Simulation summary

Q: What does HSE give for a vacancy of O next to a vacancy of O in rhombohedral LaAlO3 [R-3c]?
A: The metastable (4+/3+) charge transition level above the VBM is 3.50 eV, the metastable (4+/3+) charge transition level below the CBM is 1.96 eV, the metastable (3+/2+) charge transition level above the VBM is 3.30 eV and the metastable (3+/2+) charge transition level below the CBM is 2.17 eV.

Q: What does r²SCAN give for rhombohedral AlN [R3m]?
A: The Raman scattering efficiency S of the strongest mode is 19 ×10⁻⁹ per cm per sr and the Raman efficiency summed over all modes is 78 ×10⁻⁹ per cm per sr.

Task: estimate the r²SCAN result for the Mössbauer signal from 193Ir nuclei in cubic CoInIrZr [F$\bar{4}$3m].
Answer: ΔE$_{Q}$(Ir) -0.11 mm/s, V$_{zz}$ at the Ir nucleus -0.68 ×10²¹ V/m² and EFG asymmetry parameter η at the Ir site 0.00

Task: estimate the r2SCAN+rVV10 result for Ag(111) deposited on Sr-terminated SrVO$_{3}$(001) (cubic perovskite structure).
Answer: film–substrate separation 3.15 Å

Q: What does r2SCAN+rVV10 give for monoclinic CdHg$_{2}$K$_{2}$Te$_{4}$ [C2/m]?
A: The V$_{zz}$ at the Hg nucleus is 16.4 ×10²¹ V/m² and the EFG asymmetry parameter η at the Hg site is 0.85.

Q: What does r²SCAN give for tetragonal AuCaGe$_{2}$Pt [P4/nmm]?
A: The V$_{zz}$ at the Pt nucleus is -2.36 ×10²¹ V/m² and the EFG asymmetry parameter η at the Pt site is 0.00.

Q: What does r2SCAN + spin-orbit coupling give for orthorhombic Ba$_{4}$GdO$_{8}$Sb [Cmmm]?
A: The magneto-crystalline anisotropy energy density K$_{MCA}$ is 0.0003 MJ/m³ and the magnetic anisotropy energy (MAE) is 0.0004 meV per magnetic atom.

Q: What does HSE06 + spin-orbit coupling give for In0.625Ga0.375P0.875Sb0.125/ZnSe0.75Te0.25 on ZnSe0.75Te0.25(110) (remark: this method failed a lab check: barrier for electrons)?
A: The CBO (ZnSe$_{0.75}$Te$_{0.25}$ relative to In$_{0.625}$Ga$_{0.375}$P$_{0.875}$Sb$_{0.125}$) is 0.171 eV.

Task: estimate the r2SCAN with HSE06 band edges result for a substitutional chlorine impurity at the oxygen site (ClO) in monoclinic Ba$_{8}$In$_{8}$O$_{19}$ [Cm] (4b site (0.28, 0.39, 0.22), under growth conditions most favorable to the defect) (remark: further charges may be stable).
Answer: energy of defect formation with the Fermi level at the gap centre 0.82 eV

Q: What does r2SCAN + spin-orbit coupling give for wurtzite GeSi [P63mc] (remark: The undoped crystal's own electrons and holes change the coefficient by 10 μV/K or more up to 10¹⁸ per cm³ at 600 K and up to 10¹⁹ at 900 K, and the second set's often at heavier doping and lower temperature too. Those values, of which some even have their sign reversed, hang on the gap, and on giving electrons and holes the same relaxation time. r2SCAN usually makes a gap too narrow. HSE06 gives these bands a gap of 0.91 eV)?
A: The S$_{undoped}$(300 K) is -246 μV K⁻¹.

Task: estimate the HSE06 + spin-orbit coupling result for electron transport in trigonal Bi$_{4}$SnTe$_{7}$ [P$\bar{3}$m1].
Answer: thermoelectric power at 900 K and a carrier density of 1e+18 cm⁻³ -21 μV K⁻¹ and thermoelectric power at 900 K and a carrier density of 1e+19 cm⁻³ -34 μV K⁻¹

Q: What does r²SCAN give for orthorhombic Ge$_{2}$HfPt$_{4}$Sc [Amm2]?
A: The V$_{zz}$ at the Hf nucleus is 11.2 ×10²¹ V/m².